First-principles data

crystal; case; method; remark; thermochemical reaction threshold ΔE(0 K) [eV]
gas-phase dissociative electron attachment e⁻ + PMe2(OiPr) → PMe(OiPr) + CH3⁻; -; B2GP-PLYP-D3(BJ)//ωB97X-D3(BJ); not checked against measurements; 2.96
the gas-phase dissociative ionization e⁻ + Co(MeCp)(chd) → Co(MeCp)⁺ + chd + 2 e⁻; chd: 1,3-cyclohexadiene; r2SCAN-D4//ωB97X-D3(BJ); "not checked against measurements; the double hybrid and the other functionals disagree"; 9.84
gas-phase dissociative electron attachment e⁻ + MgCp(iPr) → MgCp + iPr⁻; -; CCSD(T)//ωB97X-D3(BJ); not checked against measurements; 2.50
gas-phase ion-pair formation e⁻ + ZrF(NMe2) → ZrF⁻ + NMe2⁺ (rearranged) + e⁻; -; CCSD(T)//ωB97X-D3(BJ); "not checked against measurements; a ground state's spin is unsure"; 8.70
the gas-phase dissociative ionization e⁻ + Nb(NtBu)(OH) → Nb(OH)⁺ + NtBu + 2 e⁻; -; CCSD(T)//ωB97X-D3(BJ); "not checked against measurements; a ground state's spin is unsure"; 12.12
gas-phase dissociative ionization e⁻ + SeMe(OSiMe3) → Se(OSiMe3)⁺ + CH3 + 2 e⁻; -; ωB97M-V//ωB97X-D3(BJ); not checked against measurements; 10.61
the gas-phase ion-pair formation e⁻ + TaCl4(NH2) → TaCl3(NH2)⁺ + Cl⁻ + e⁻; -; CCSD(T)//ωB97X-D3(BJ); not checked against measurements; 7.12
gas-phase dissociative electron attachment e⁻ + Y(NH2)(OEt)2 → Y(NH2)(OEt)⁻ + OEt; -; B2GP-PLYP-D3(BJ)//ωB97X-D3(BJ); "not checked against measurements; a structure keeps a stray imaginary mode"; 4.07
gas-phase ion-pair formation e⁻ + SnCl2(OiPr) → SnCl2⁻ + OiPr⁺ (rearranged) + e⁻; -; CCSD(T)//ωB97X-D3(BJ); not checked against measurements; 5.57
gas-phase dissociative ionization e⁻ + LaCl3(NMe3) → LaCl3⁺ + NMe3 + 2 e⁻; -; PBE0-D3(BJ)//ωB97X-D3(BJ); not checked against measurements; 11.42
the gas-phase ion-pair formation e⁻ + Sc(OH)(OiPr)2 → Sc(OH)(OiPr)⁺ + OiPr⁻ + e⁻; -; ωB97M-V//ωB97X-D3(BJ); not checked against measurements; 8.94
gas-phase dissociative ionization e⁻ + VCpF → VCp + F⁺ + 2 e⁻; -; B2GP-PLYP-D3(BJ)//ωB97X-D3(BJ); not checked against measurements; 24.00
the gas-phase dissociative electron attachment e⁻ + SiH(NMe2)3 → SiH(NMe2)2⁻ + NMe2; -; CCSD(T)//ωB97X-D3(BJ); not checked against measurements; 3.13
gas-phase ion-pair formation e⁻ + AsMe2(OiPr) → AsMe2⁻ + OiPr⁺ (rearranged) + e⁻; -; CCSD(T)//ωB97X-D3(BJ); not checked against measurements; 8.20
gas-phase dissociative ionization e⁻ + Ru(vtms)(CO)4 → Ru(vtms)(CO)3⁺ + CO + 2 e⁻; vtms: vinyltrimethylsilane; PBE0-D3(BJ)//ωB97X-D3(BJ); not checked against measurements; 8.34
dissociative ionization channel e⁻ + Co(SiH3)(CO)2 → Co(SiH3)(CO)⁺ + CO + 2e⁻ (gas phase, rearranged cation); -; ωB97M-V//ωB97X-D3(BJ); "not checked against measurements; a ground state's spin is unsure; spin-contaminated"; 8.29